Relaxed structures from a DFT study of Li on Zn's site in MgZn7Se8 (F-43m)

They can include metastable forms and reference structures, such as a clean host or a free molecule. Learned potentials proposed many of the starting structures, and made any amorphous part.

A periodic cell (LiMg4Se32Zn27, charge -1), relaxed in r2SCAN:
64
Lattice="0 11.4043 0 -11.4043 0 0 0 0 11.4043" pbc="T T T"
Zn -2.859 8.546 0.004
Se -4.272 1.415 1.414
Se -1.415 4.273 1.412
Se -9.989 7.133 1.413
Se -7.132 9.989 1.412
Se -9.943 1.46 1.453
Se -7.156 4.247 1.456
Se -4.247 7.16 1.465
Se -1.458 9.948 1.451
Zn -8.552 0.003 2.852
Zn -11.401 2.853 2.853
Zn -5.672 2.859 2.855
Zn -8.55 5.728 2.855
Zn -2.868 5.663 2.857
Zn -5.744 8.539 2.862
Zn -0.015 8.544 2.854
Zn -2.861 11.391 2.856
Se -7.16 1.463 4.237
Se -9.938 4.239 4.239
Se -1.472 7.156 4.242
Se -4.247 9.931 4.244
Se -1.417 1.415 4.266
Se -4.258 4.247 4.252
Se -7.16 7.147 4.251
Se -9.991 9.988 4.264
Mg -5.697 0.005 5.697
Zn -0.001 -0.001 5.702
Zn -8.537 2.857 5.733
Zn -2.857 2.857 5.667
Mg -11.4 5.704 5.694
Li -5.694 5.714 5.683
Zn -8.55 8.548 5.664
Zn -2.865 8.537 5.74
Se -9.982 1.418 7.127
Se -7.137 4.265 7.131
Se -7.155 9.941 7.15
Se -1.417 9.987 7.128
Se -4.241 1.467 7.158
Se -1.458 4.247 7.153
Se -4.256 7.143 7.154
Se -9.94 7.164 7.156
Zn -2.858 0.002 8.548
Zn -5.734 2.867 8.538
Zn -0.004 2.853 8.546
Zn -8.544 5.665 8.53
Zn -2.858 5.727 8.542
Zn -11.402 8.547 8.549
Zn -5.676 8.538 8.542
Zn -8.545 11.396 8.545
Se -1.458 1.458 9.941
Se -4.241 4.242 9.939
Se -7.166 7.159 9.935
Se -9.945 9.946 9.941
Se -7.127 1.422 9.978
Se -9.983 4.275 9.977
Se -1.417 7.132 9.983
Se -4.274 9.985 9.981
Mg -11.401 0.002 11.399
Zn -8.548 2.855 11.402
Zn -2.855 2.851 11.4
Mg -5.7 5.706 11.396
Zn 0 5.7 11.4
Zn -8.552 8.548 11.399
Zn -5.704 11.403 11.4

A periodic cell (LiMg4Se32Zn27, charge +1), relaxed in r2SCAN with forces of up to 0.10 eV/Å left:
64
Lattice="0 11.4043 0 -11.4043 0 0 0 0 11.4043" pbc="T T T"
Zn -8.564 2.858 0.014
Zn -2.867 8.518 0.029
Se -10.016 7.128 1.346
Se -4.264 1.418 1.415
Se -7.165 4.312 1.429
Se -7.155 10.001 1.403
Se -1.478 9.983 1.42
Se -9.951 1.472 1.471
Se -1.485 4.282 1.469
Se -4.237 7.165 1.516
Zn -6.065 2.529 2.537
Zn -11.304 8.67 2.734
Zn -8.63 5.754 2.837
Zn -5.765 8.568 2.835
Zn -8.571 0.007 2.859
Zn -0.019 2.851 2.858
Zn -2.713 5.851 2.906
Zn -2.868 11.373 2.885
Se -9.931 4.215 4.216
Se -7.263 7.226 4.177
Se -1.205 7.239 4.165
Se -4.237 9.887 4.238
Se -7.179 1.427 4.312
Se -1.491 1.471 4.28
Se -10.014 10.057 4.276
Se -3.963 4.835 4.833
Zn -2.715 8.495 5.555
Mg -5.6 0.005 5.699
Zn -0.094 0 5.702
Mg -11.311 5.707 5.695
Li -6.185 5.684 5.669
Zn -8.628 8.566 5.651
Zn -8.622 2.841 5.762
Zn -2.711 2.909 5.855
Se -3.971 6.569 6.568
Se -10.009 1.346 7.128
Se -1.486 9.935 7.121
Se -7.165 9.975 7.09
Se -4.23 1.516 7.165
Se -7.247 4.18 7.225
Se -1.194 4.171 7.234
Se -9.932 7.187 7.188
Zn -2.867 0.023 8.519
Zn -2.714 5.552 8.492
Zn -8.563 11.389 8.545
Zn -5.76 2.83 8.574
Zn -8.622 5.644 8.562
Zn -0.02 8.546 8.552
Zn -11.297 2.733 8.671
Zn -6.065 8.86 8.869
Se -4.23 4.238 9.887
Se -1.491 7.124 9.932
Se -9.95 9.932 9.931
Se -7.153 1.404 9.999
Se -1.484 1.426 9.977
Se -7.18 7.09 9.978
Se -4.264 9.985 9.982
Se -10.008 4.276 10.057
Mg -11.377 0.004 11.399
Zn -2.866 2.885 11.38
Mg -5.6 5.702 11.399
Zn -0.094 5.702 11.403
Zn -8.571 8.545 11.397
Zn -5.724 11.4 11.403

A periodic cell (LiMg4Se32Zn27, charge -1), relaxed in r2SCAN:
64
Lattice="0 11.4043 0 -11.4043 0 0 0 0 11.4043" pbc="T T T"
Mg -11.376 0.019 0.009
Zn -5.7 0.005 0.004
Zn -8.563 2.811 0.023
Zn -2.851 2.888 0.005
Mg -5.702 5.703 0
Zn -0.043 5.687 0.011
Zn -8.564 8.545 0.009
Zn -2.844 8.559 0.006
Se -4.267 1.427 1.422
Se -1.461 4.298 1.405
Se -9.979 7.117 1.426
Se -7.12 9.97 1.42
Se -9.93 1.443 1.452
Se -7.16 4.25 1.454
Se -4.254 7.175 1.452
Se -1.454 9.959 1.455
Zn -8.561 0.013 2.817
Li -11.403 2.864 2.839
Zn -5.706 2.85 2.849
Zn -2.851 5.697 2.816
Zn -11.403 8.554 2.85
Zn -2.839 0.012 2.889
Zn -8.564 5.68 2.89
Zn -5.703 8.555 2.85
Se -7.161 1.459 4.242
Se -1.46 7.155 4.239
Se -4.25 9.938 4.244
Se -1.438 1.418 4.283
Se -9.932 4.25 4.258
Se -4.267 4.279 4.274
Se -7.118 7.139 4.275
Se -9.974 9.988 4.273
Mg -5.697 0.009 5.693
Zn -0.036 0.017 5.686
Zn -2.838 2.813 5.691
Zn -8.562 2.886 5.687
Mg -11.375 5.692 5.683
Zn -5.7 5.699 5.697
Zn -8.558 8.556 5.698
Zn -2.847 8.552 5.697
Se -9.973 1.429 7.119
Se -1.454 4.249 7.148
Se -7.12 4.281 7.135
Se -4.273 7.132 7.125
Se -1.424 9.975 7.131
Se -4.25 1.458 7.168
Se -9.945 7.165 7.163
Se -7.155 9.952 7.154
Zn -2.845 5.697 8.549
Zn -8.558 0.002 8.551
Zn -2.846 0.005 8.554
Zn -5.704 2.851 8.552
Zn 0 2.851 8.551
Zn -8.564 5.693 8.56
Zn -11.403 8.554 8.552
Zn -5.704 8.554 8.553
Se -4.255 4.251 9.931
Se -7.163 7.161 9.944
Se -9.945 9.942 9.942
Se -7.119 1.427 9.967
Se -1.461 1.463 9.951
Se -9.978 4.272 9.988
Se -1.427 7.142 9.965
Se -4.272 9.981 9.975

A periodic cell (LiMg4Se32Zn27, charge +1), relaxed in r2SCAN with forces of up to 0.11 eV/Å left:
64
Lattice="0 11.4043 0 -11.4043 0 0 0 0 11.4043" pbc="T T T"
Zn -3.009 2.702 0.047
Zn -8.538 8.542 0.01
Zn -2.836 8.578 0.037
Se -9.823 1.358 1.358
Se -4.522 1.359 1.37
Se -7.177 4.278 1.423
Se -7.095 9.903 1.433
Se -4.189 7.124 1.464
Se -9.965 7.154 1.484
Se -1.465 10.003 1.458
Se -1.759 3.743 1.958
Zn -2.975 0.072 2.711
Li -10.912 2.881 2.822
Zn -8.499 11.386 2.802
Zn -5.827 2.848 2.854
Zn -8.488 5.714 2.906
Zn -0.101 8.548 2.858
Zn -5.607 8.562 2.858
Zn -3.008 5.654 3
Se -1.692 2.024 3.676
Se -1.482 7.108 4.248
Se -9.966 9.948 4.229
Se -4.173 9.999 4.24
Se -7.19 1.424 4.276
Se -9.825 4.341 4.343
Se -4.521 4.331 4.343
Se -7.09 7.207 4.273
Zn -2.974 2.989 5.629
Mg -5.682 0 5.701
Zn -8.499 2.898 5.719
Mg -11.358 5.722 5.715
Zn -2.846 8.528 5.679
Zn -8.536 8.553 5.705
Zn -5.805 5.797 5.801
Zn -11.042 11.062 6.043
Se -4.173 1.461 7.106
Se -1.465 4.243 7.103
Se -9.966 1.472 7.158
Se -7.095 4.268 7.202
Se -4.257 7.146 7.153
Se -9.919 7.172 7.181
Se -1.439 9.946 7.16
Se -7.147 9.954 7.152
Zn -5.606 2.844 8.542
Zn -2.836 5.664 8.527
Zn -2.846 0.022 8.577
Zn -0.101 2.844 8.558
Zn -8.537 5.691 8.563
Zn -11.379 8.532 8.572
Zn -5.715 8.549 8.557
Zn -8.536 11.4 8.553
Se -7.089 1.429 9.898
Se -9.92 9.923 9.933
Se -1.483 1.453 9.998
Se -9.964 4.217 9.951
Se -4.19 4.238 9.982
Se -1.437 7.125 9.981
Se -7.156 7.151 9.954
Se -4.257 9.952 9.96
Zn -11.05 5.996 11.109
Zn -5.805 11.305 11.309
Zn -8.486 2.797 11.39
Mg -5.682 5.707 11.4
Mg -11.358 11.39 11.383

A periodic cell (LiMg8Se64Zn55, charge -1), relaxed in r2SCAN:
128
Lattice="-11.4043 0 11.4043 0 11.4043 11.4043 -11.4043 11.4043 0" pbc="T T T"
Se -4.276 4.272 4.275
Se -7.13 7.127 4.275
Se -9.98 9.977 4.273
Se -12.83 12.826 4.274
Zn -5.704 5.702 5.703
Zn -14.272 8.537 5.738
Zn -8.559 8.558 5.705
Zn -11.406 11.403 5.708
Zn -14.254 14.251 5.705
Zn -8.538 14.27 5.737
Se -7.131 4.272 7.13
Se -4.276 7.128 7.129
Se -12.824 9.984 7.132
Se -9.988 12.819 7.13
Se -9.95 7.158 7.159
Se -7.161 9.947 7.16
Se -15.652 12.857 7.159
Se -12.862 15.646 7.16
Zn -14.273 5.739 8.536
Zn -17.075 8.537 8.538
Zn -5.738 14.273 8.536
Zn -8.541 17.074 8.537
Zn -8.559 5.705 8.558
Zn -11.41 8.556 8.557
Zn -5.706 8.557 8.558
Zn -14.255 11.4 8.557
Zn -8.556 11.41 8.556
Zn -17.107 14.25 8.557
Zn -11.401 14.252 8.555
Zn -14.253 17.104 8.557
Se -9.946 9.945 9.946
Se -12.861 12.859 9.947
Se -15.649 15.646 9.947
Se -9.98 4.27 9.98
Se -12.823 7.127 9.987
Se -7.159 7.157 9.95
Se -15.681 9.984 9.986
Se -4.274 9.978 9.979
Se -18.538 12.827 9.98
Se -7.13 12.821 9.987
Se -9.988 15.677 9.986
Se -12.831 18.534 9.979
Zn -11.406 5.705 11.406
Zn -14.254 8.556 11.399
Zn -8.557 8.556 11.409
Zn -17.105 11.402 11.404
Mg -11.404 11.401 11.404
Zn -5.709 11.405 11.404
Zn -19.952 14.263 11.416
Zn -14.254 14.251 11.407
Zn -8.557 14.254 11.398
Mg -17.107 17.103 11.421
Zn -11.406 17.102 11.403
Zn -14.267 19.95 11.415
Mg -11.405 22.805 11.405
Se -12.831 4.269 12.831
Se -9.987 7.127 12.822
Se -18.539 9.976 12.83
Se -7.132 9.985 12.823
Se -15.68 12.819 12.82
Se -4.274 12.827 12.83
Se -12.823 15.676 12.82
Se -9.982 18.533 12.829
Se -15.65 7.157 12.859
Se -12.863 9.945 12.861
Se -21.352 12.86 12.863
Se -9.948 12.861 12.859
Se -18.568 15.644 12.873
Se -7.161 15.647 12.86
Se -15.649 18.565 12.87
Se -12.865 21.348 12.864
Zn -14.253 5.705 14.252
Zn -8.537 5.739 14.273
Zn -5.74 8.538 14.271
Zn -17.106 8.557 14.251
Zn -11.402 8.556 14.252
Zn -19.951 11.415 14.265
Zn -14.254 11.409 14.25
Zn -8.558 11.401 14.252
Zn -22.8 14.262 14.264
Zn -17.072 14.271 14.27
Zn -11.41 14.253 14.25
Zn -5.707 14.251 14.252
Zn -14.27 17.074 14.268
Zn -8.559 17.104 14.251
Zn -11.417 19.949 14.265
Zn -14.265 22.798 14.264
Se -12.86 7.157 15.65
Se -15.648 9.946 15.647
Se -18.564 12.869 15.648
Se -21.341 15.644 15.646
Se -9.949 15.646 15.648
Se -12.871 18.564 15.648
Se -15.646 21.339 15.646
Se -9.988 9.985 15.678
Se -12.822 12.82 15.677
Se -7.16 12.857 15.651
Se -15.66 15.662 15.658
Se -18.548 18.549 15.667
Zn -8.541 8.539 17.071
Zn -14.252 8.557 17.104
Mg -17.105 11.417 17.106
Zn -11.407 11.404 17.102
Zn -14.271 14.272 17.07
Zn -8.559 14.25 17.104
Mg -22.792 17.103 17.106
Li -17.105 17.099 17.103
Mg -11.421 17.103 17.107
Mg -17.108 22.787 17.107
Se -12.832 9.978 18.537
Se -9.982 12.827 18.536
Se -15.668 18.549 18.547
Se -15.648 12.871 18.564
Se -12.874 15.645 18.566
Se -18.554 15.663 18.552
Se -21.345 18.565 18.565
Se -18.57 21.34 18.568
Zn -14.266 11.417 19.95
Zn -22.801 19.95 19.949
Zn -19.952 22.799 19.95
Zn -11.417 14.264 19.95
Se -15.646 15.645 21.34
Se -18.567 18.564 21.343
Se -12.863 12.86 21.352
Se -21.352 21.348 21.35
Zn -14.265 14.263 22.799
Mg -17.107 17.103 22.792
Zn -19.952 19.949 22.799

A periodic cell (LiMg8Se64Zn55, charge +1), relaxed in r2SCAN:
128
Lattice="-11.4043 0 11.4043 0 11.4043 11.4043 -11.4043 11.4043 0" pbc="T T T"
Zn -5.645 2.843 2.845
Zn -8.472 5.692 2.84
Zn -11.228 8.643 2.765
Zn -14.211 11.397 2.844
Se -4.229 4.27 4.273
Se -7.077 7.126 4.28
Se -9.896 10.004 4.299
Se -12.795 12.816 4.273
Zn -8.471 2.839 5.69
Mg -11.253 5.699 5.704
Zn -5.642 5.704 5.703
Zn -8.472 8.569 5.716
Mg -17.021 11.391 5.68
Zn -11.401 11.377 5.704
Zn -14.204 14.259 5.699
Zn -8.614 14.257 5.771
Se -7.079 4.278 7.128
Se -4.23 7.132 7.135
Se -12.836 9.924 7.118
Se -9.857 7.182 7.183
Se -7.096 9.967 7.176
Se -10 12.774 7.154
Se -15.612 12.868 7.155
Se -12.819 15.632 7.178
Zn -11.361 8.546 8.544
Zn -19.92 11.405 8.542
Zn -14.219 11.42 8.52
Zn -17.07 14.259 8.549
Zn -11.231 2.764 8.645
Zn -8.472 5.719 8.569
Zn -5.645 8.563 8.565
Zn -8.518 11.396 8.565
Zn -11.385 14.229 8.582
Zn -5.718 14.236 8.574
Zn -8.614 17.043 8.552
Zn -14.203 17.113 8.552
Zn -17.429 8.857 8.857
Se -12.834 7.116 9.926
Se -9.924 9.938 9.941
Se -15.61 15.652 9.939
Se -9.898 4.298 10.005
Se -7.095 7.172 9.972
Se -15.637 9.975 9.979
Se -4.225 9.987 9.989
Se -18.493 12.83 9.979
Se -12.856 12.838 9.972
Se -7.108 12.806 10.004
Se -9.998 15.655 10.033
Se -12.795 18.536 9.993
Zn -14.211 2.845 11.396
Mg -17.02 5.676 11.397
Zn -11.401 5.704 11.377
Zn -19.917 8.54 11.404
Zn -14.219 8.518 11.42
Zn -8.518 8.564 11.395
Mg -22.739 11.4 11.406
Zn -17.081 11.407 11.408
Mg -11.357 11.4 11.407
Zn -5.663 11.407 11.405
Zn -8.519 14.247 11.417
Zn -19.922 14.268 11.406
Zn -14.218 14.292 11.391
Mg -17.02 17.127 11.416
Zn -11.399 17.107 11.432
Zn -14.212 19.969 11.414
Se -12.795 4.27 12.819
Se -9.999 7.151 12.778
Se -18.492 9.977 12.833
Se -12.858 9.966 12.844
Se -7.108 10.002 12.808
Se -15.636 12.832 12.837
Se -4.225 12.821 12.823
Se -7.097 15.634 12.844
Se -9.897 18.51 12.806
Se -15.61 7.152 12.872
Se -21.291 12.867 12.87
Se -9.926 12.867 12.87
Se -18.557 15.718 12.862
Se -12.832 15.691 12.883
Se -15.591 18.582 12.903
Se -12.799 21.362 12.852
Zn -17.428 13.956 13.956
Zn -11.385 8.579 14.231
Zn -5.717 8.575 14.234
Zn -8.518 11.418 14.247
Zn -22.781 14.249 14.249
Zn -14.202 5.699 14.261
Zn -8.614 5.771 14.26
Zn -17.069 8.551 14.258
Zn -19.918 11.41 14.27
Zn -14.219 11.392 14.295
Zn -11.36 14.266 14.264
Zn -14.089 17.268 14.299
Se -12.816 7.172 15.638
Se -7.096 12.839 15.638
Se -21.334 15.638 15.642
Se -9.857 15.625 15.627
Se -18.619 18.628 15.586
Se -12.575 18.63 15.588
Se -15.591 21.308 15.631
Se -15.609 9.935 15.656
Se -9.998 10.03 15.658
Se -18.551 12.86 15.722
Se -12.831 12.881 15.694
Se -15.349 16.237 16.239
Zn -8.613 8.549 17.041
Zn -14.096 19.908 16.953
Zn -14.201 8.55 17.113
Mg -17.018 11.411 17.132
Zn -11.399 11.432 17.108
Mg -22.781 17.101 17.109
Li -17.578 17.077 17.082
Zn -14.088 14.298 17.267
Se -15.374 17.964 17.964
Se -12.795 9.99 18.54
Se -9.899 12.805 18.512
Se -18.557 21.35 18.496
Se -15.592 12.902 18.585
Se -18.623 15.583 18.631
Se -12.578 15.585 18.634
Se -21.336 18.57 18.573
Zn -14.097 16.956 19.909
Zn -14.211 11.416 19.968
Zn -22.781 19.965 19.965
Se -15.592 15.629 21.309
Se -21.289 21.341 21.345
Se -12.797 12.848 21.367
Se -18.552 18.493 21.353

A periodic cell (LiMg4Se32Zn27, charge +1), relaxed in HSE06 with forces of up to 0.22 eV/Å left:
64
Lattice="0 11.4043 0 -11.4043 0 0 0 0 11.4043" pbc="T T T"
Zn -8.561 2.863 0.009
Zn -2.866 8.521 0.025
Zn -5.712 11.401 0
Se -10.017 7.124 1.348
Se -4.269 1.429 1.427
Se -7.156 4.309 1.434
Se -7.147 10 1.403
Se -1.479 9.981 1.422
Se -9.949 1.469 1.467
Se -1.492 4.282 1.47
Se -4.24 7.164 1.507
Zn -6.05 2.55 2.556
Zn -11.306 8.665 2.739
Zn -8.621 5.754 2.839
Zn -5.766 8.561 2.842
Zn -8.568 0.003 2.863
Zn -0.022 2.849 2.856
Zn -2.721 5.852 2.906
Zn -2.866 11.378 2.882
Se -9.929 4.215 4.216
Se -7.251 7.214 4.189
Se -1.21 7.231 4.173
Se -4.239 9.895 4.24
Se -7.166 1.432 4.31
Se -1.495 1.471 4.281
Se -10.015 10.054 4.28
Se -3.98 4.856 4.857
Zn -2.724 8.494 5.554
Mg -5.605 0.003 5.7
Mg -11.304 5.707 5.696
Li -6.2 5.686 5.675
Zn -8.62 8.563 5.652
Zn -0.097 11.403 5.703
Zn -8.617 2.842 5.762
Zn -2.719 2.908 5.856
Se -3.988 6.546 6.545
Se -10.011 1.348 7.125
Se -1.493 9.932 7.121
Se -7.156 9.97 7.094
Se -4.235 1.508 7.163
Se -7.238 4.192 7.211
Se -1.203 4.18 7.225
Se -9.93 7.188 7.188
Zn -2.866 0.019 8.522
Zn -2.722 5.551 8.492
Zn -8.561 11.394 8.54
Zn -5.761 2.837 8.566
Zn -8.616 5.644 8.56
Zn -0.022 8.548 8.554
Zn -11.301 2.74 8.664
Zn -6.051 8.844 8.85
Se -4.234 4.241 9.894
Se -1.496 7.122 9.931
Se -9.949 9.936 9.934
Se -7.145 1.404 9.999
Se -1.481 1.427 9.976
Se -7.167 7.093 9.972
Se -4.269 9.974 9.973
Se -10.01 4.279 10.054
Mg -11.382 0.003 11.4
Zn -2.866 2.881 11.383
Mg -5.606 5.702 11.4
Zn -0.097 5.7 11.403
Zn -8.568 8.54 11.401

A periodic cell (LiMg4Se32Zn27, charge -1), relaxed in HSE06:
64
Lattice="0 11.4043 0 -11.4043 0 0 0 0 11.4043" pbc="T T T"
Zn -2.86 8.545 0.002
Se -4.275 1.416 1.416
Se -9.947 1.458 1.449
Se -1.418 4.274 1.414
Se -9.988 7.128 1.416
Se -1.455 9.95 1.449
Se -7.13 9.985 1.413
Se -7.155 4.249 1.454
Se -4.249 7.157 1.46
Zn -8.551 0 2.853
Zn -5.672 2.865 2.862
Zn 0 2.853 2.855
Zn -8.541 5.731 2.862
Zn -2.872 5.663 2.865
Zn -5.743 8.534 2.866
Zn -0.01 8.544 2.855
Zn -2.86 11.394 2.855
Se -7.158 1.46 4.24
Se -9.942 4.244 4.241
Se -1.465 7.155 4.244
Se -4.248 9.938 4.245
Se -1.42 1.416 4.271
Se -4.267 4.26 4.262
Se -7.146 7.137 4.262
Se -9.988 9.985 4.27
Mg -5.699 0.003 5.697
Zn -8.533 2.867 5.735
Zn -2.866 2.864 5.666
Mg -11.401 5.703 5.695
Li -5.694 5.713 5.684
Zn -8.541 8.539 5.665
Zn -2.871 8.532 5.739
Zn -0.001 11.403 5.701
Se -9.982 1.421 7.123
Se -7.129 4.275 7.124
Se -4.268 7.134 7.14
Se -7.155 9.944 7.15
Se -1.419 9.985 7.125
Se -4.243 1.463 7.155
Se -1.458 4.247 7.15
Se -9.943 7.16 7.153
Zn -5.737 2.871 8.531
Zn -0.002 2.855 8.543
Zn -8.537 5.665 8.527
Zn -2.865 5.731 8.535
Zn -5.673 8.535 8.535
Zn 0 8.546 8.547
Zn -8.546 11.4 8.542
Zn -2.859 11.403 8.547
Se -1.455 1.456 9.943
Se -4.244 4.245 9.939
Se -7.16 7.159 9.937
Se -9.946 9.95 9.943
Se -7.126 1.421 9.976
Se -9.982 4.276 9.977
Se -1.419 7.129 9.983
Se -4.277 9.984 9.982
Mg -11.402 0.001 11.398
Zn -5.705 -0.001 11.4
Zn -8.546 2.856 11.401
Zn -2.858 2.852 11.401
Mg -5.701 5.705 11.396
Zn -0.001 5.699 11.4
Zn -8.552 8.544 11.4

A periodic cell (LiMg4Se32Zn27, net moment 1 μB), relaxed in HSE06:
64
Lattice="0 11.4043 0 -11.4043 0 0 0 0 11.4043" pbc="T T T"
Zn -2.867 8.537 0.004
Se -4.277 1.414 1.416
Se -1.42 4.271 1.413
Se -9.989 7.126 1.416
Se -1.458 9.946 1.447
Se -7.133 9.983 1.413
Se -9.946 1.457 1.452
Se -7.156 4.247 1.456
Se -4.25 7.154 1.462
Zn -0.004 2.845 2.852
Zn -5.685 2.855 2.86
Zn -8.55 5.717 2.86
Zn -2.872 5.662 2.859
Zn -5.743 8.532 2.86
Zn -0.017 8.54 2.851
Zn -8.558 11.399 2.851
Zn -2.864 11.387 2.852
Se -7.161 1.458 4.24
Se -9.944 4.24 4.241
Se -1.467 7.152 4.241
Se -4.251 9.936 4.242
Se -1.421 1.412 4.269
Se -4.261 4.256 4.262
Se -7.149 7.142 4.261
Se -9.993 9.983 4.268
Mg -5.701 0 5.695
Zn -8.54 2.86 5.731
Zn -2.867 2.851 5.665
Mg -11.403 5.701 5.693
Li -5.704 5.701 5.68
Zn -8.554 8.537 5.664
Zn -2.867 8.535 5.724
Zn -0.007 11.397 5.698
Se -9.983 1.418 7.123
Se -1.457 4.242 7.149
Se -7.129 4.273 7.126
Se -7.16 9.944 7.148
Se -1.421 9.982 7.128
Se -4.245 1.46 7.155
Se -4.255 7.147 7.152
Se -9.944 7.159 7.155
Zn -0.006 2.846 8.542
Zn -5.74 2.863 8.527
Zn -8.543 5.661 8.524
Zn -2.866 5.706 8.536
Zn -5.697 8.534 8.536
Zn -0.002 8.542 8.544
Zn -8.555 11.396 8.542
Zn -2.863 11.402 8.543
Se -1.457 1.453 9.943
Se -4.248 4.24 9.941
Se -7.165 7.153 9.938
Se -9.949 9.946 9.943
Se -7.129 1.421 9.976
Se -9.983 4.274 9.977
Se -1.424 7.128 9.98
Se -4.276 9.979 9.979
Zn -8.553 2.849 11.4
Zn -2.862 2.845 11.397
Mg -5.703 5.702 11.395
Zn -0.007 5.687 11.396
Zn -8.558 8.54 11.396
Zn -5.717 11.396 11.396
Mg -0.001 11.402 11.398

A periodic cell (LiMg4Se32Zn27, charge +1), relaxed in DD-RSH-CAM:
64
Lattice="0 11.4043 0 -11.4043 0 0 0 0 11.4043" pbc="T T T"
Zn -8.555 2.863 0.013
Zn -2.861 8.523 0.024
Zn -5.706 11.401 0
Se -10.014 7.125 1.344
Se -4.262 1.429 1.428
Se -7.145 4.323 1.432
Se -7.147 9.999 1.405
Se -1.47 9.987 1.416
Se -9.952 1.463 1.462
Se -1.494 4.281 1.475
Se -4.245 7.161 1.504
Zn -6.029 2.575 2.58
Zn -11.304 8.663 2.741
Zn -8.62 5.754 2.839
Zn -5.768 8.558 2.845
Zn -8.561 0.007 2.864
Zn -0.021 2.846 2.852
Zn -2.732 5.85 2.908
Zn -2.862 11.378 2.881
Se -9.934 4.218 4.219
Se -7.242 7.202 4.201
Se -1.208 7.221 4.183
Se -4.245 9.899 4.242
Se -7.156 1.431 4.323
Se -1.497 1.475 4.281
Se -10.012 10.059 4.279
Se -4.03 4.851 4.85
Zn -2.735 8.491 5.555
Mg -5.601 0.004 5.699
Mg -11.297 5.707 5.695
Li -6.218 5.687 5.679
Zn -8.618 8.563 5.651
Zn -0.101 11.403 5.703
Zn -8.617 2.842 5.761
Zn -2.729 2.91 5.854
Se -4.038 6.551 6.55
Se -10.008 1.343 7.126
Se -1.496 9.927 7.121
Se -7.145 9.972 7.08
Se -4.24 1.504 7.161
Se -7.23 4.203 7.201
Se -1.2 4.19 7.214
Se -9.935 7.185 7.185
Zn -2.862 0.019 8.523
Zn -2.732 5.552 8.49
Zn -8.555 11.39 8.54
Zn -5.763 2.84 8.563
Zn -8.616 5.644 8.559
Zn -0.021 8.552 8.557
Zn -11.3 2.742 8.661
Zn -6.029 8.821 8.826
Se -4.24 4.243 9.899
Se -1.498 7.122 9.927
Se -9.953 9.942 9.94
Se -7.145 1.405 9.998
Se -1.474 1.421 9.982
Se -7.157 7.08 9.973
Se -4.263 9.974 9.973
Se -10.007 4.278 10.059
Mg -11.377 0.004 11.4
Zn -2.862 2.88 11.384
Mg -5.602 5.703 11.399
Zn -0.101 5.7 11.403
Zn -8.562 8.54 11.397

A periodic cell (LiMg4Se32Zn27, charge -1), relaxed in DD-RSH-CAM:
64
Lattice="0 11.4043 0 -11.4043 0 0 0 0 11.4043" pbc="T T T"
Zn -2.86 8.545 0.002
Se -4.277 1.418 1.419
Se -9.953 1.452 1.444
Se -7.149 4.256 1.448
Se -1.421 4.276 1.417
Se -9.986 7.126 1.418
Se -7.129 9.982 1.416
Se -1.448 9.956 1.442
Se -4.255 7.151 1.455
Zn -8.551 -0.001 2.853
Zn -5.673 2.87 2.866
Zn -0.001 2.854 2.855
Zn -8.536 5.729 2.866
Zn -2.876 5.664 2.869
Zn -5.741 8.53 2.871
Zn -0.01 8.544 2.855
Zn -2.86 11.395 2.856
Se -7.153 1.453 4.247
Se -9.948 4.249 4.248
Se -1.46 7.149 4.25
Se -1.422 1.418 4.272
Se -4.279 4.272 4.274
Se -7.134 7.125 4.274
Se -4.254 9.943 4.251
Se -9.986 9.983 4.271
Mg -5.698 0.004 5.696
Zn -0.001 -0.001 5.701
Zn -8.528 2.872 5.733
Zn -2.87 2.869 5.668
Mg -11.4 5.704 5.694
Li -5.694 5.712 5.685
Zn -8.536 8.535 5.667
Zn -2.875 8.527 5.738
Se -9.979 1.423 7.121
Se -4.25 1.457 7.15
Se -7.118 4.286 7.114
Se -1.452 4.254 7.144
Se -4.28 7.122 7.128
Se -9.949 7.154 7.147
Se -7.148 9.95 7.143
Se -1.422 9.982 7.124
Zn -5.736 2.876 8.526
Zn -0.002 2.856 8.542
Zn -8.532 5.667 8.523
Zn -2.869 5.729 8.53
Zn -5.675 8.53 8.53
Zn 0 8.545 8.546
Zn -8.545 11.4 8.541
Zn -2.86 11.403 8.546
Se -1.45 1.45 9.948
Se -4.25 4.25 9.945
Se -7.155 7.152 9.943
Se -9.952 9.955 9.949
Se -7.125 1.423 9.974
Se -9.98 4.277 9.975
Se -1.422 7.127 9.98
Se -4.279 9.981 9.98
Mg -11.401 0.002 11.397
Zn -5.705 -0.001 11.4
Zn -8.545 2.857 11.401
Zn -2.858 2.852 11.402
Mg -5.7 5.706 11.395
Zn -0.001 5.699 11.4
Zn -8.551 8.544 11.401
